Simulation summary

Q: What does r²SCAN give for Sr2RhH4 (I4/mmm)?
A: The formation energy per atom is -0.6 eV/atom.

Q: What does r²SCAN give for HfRu2Si2 (I4/mmm)?
A: The V/N is 15 Å³ per atom.

Q: What does r2SCAN+rVV10 give for TaO2(ClO2) (Cc)?
A: The calculated direct gap Eg^dir is 3.19 eV.

Q: What does a learned potential, quasi-harmonic to first order, on a structure that the potential relaxed and DFT didn't give for yttrium monocarbide (Pnma)?
A: The MLIP-predicted CLTE at T = 300 K, averaged over the three axes is 8.7 ×10⁻⁶ K⁻¹, the average linear CTE (300–1000 K, MLIP) is 9.7 ×10⁻⁶ K⁻¹, the average Grüneisen parameter at 300 K from a machine-learning potential is 1.49, the (∂P/∂T)_V at 300 K from a machine-learned interatomic potential is 3.26 MPa/K, the axial thermal expansivity along a at T = 300 K using a machine-learned force field is 7.3 ×10⁻⁶ K⁻¹ and the linear thermal expansion coefficient along the b axis at 300 K from a machine-learned potential is 6.6 ×10⁻⁶ K⁻¹.

Q: What does r²SCAN give for RaAl2S4 (I422)?
A: The formation energy per atom is -1.7 eV/atom.

Q: What does r²SCAN give for Rb2BiS2F (P-3m1)?
A: The r2SCAN electronic dielectric constant is 5.29.

Task: estimate the phonons alone in r2SCAN, at 300 K result for Hf2BiP (P6_3/mmc).
Answer: 300 K mean free path of conduction electrons 14.6 nm

Task: estimate the HSE result for KAu (Fm-3m).
Answer: net magnetic moment μ 0.0 μB per atom